First-principles data

## NbTaSeSTe2 [P3m1], under 4 GPa pressure
r²SCAN+D3(BJ) results
mean density of states in a window of roughly ±0.4 eV centred on E_F: 0.707 states/eV per atom

## Sn4RuLi [I4/mcm]
PBE results
mean density of states in a window of roughly ±0.4 eV centred on E_F: 0.355 states/eV per atom

## Rh3Te8 [R-3], -2.25% uniaxial strain along [1-100], other dimensions held
PBEsol results
mean density of states in a window of roughly ±0.4 eV centred on E_F: 0.336 states/eV per atom
longitudinal stress in uniaxial tension (+) or compression (−): -3.255 GPa

## V3PdHg8 [P4/mmm], on the lattice of V3PdZn8
PBE results
remark: doubtful: the average over energy may be far from the value at the Fermi level itself, and can even change the other way
mean density of states in a window of roughly ±0.4 eV centred on E_F: 0.707 states/eV per atom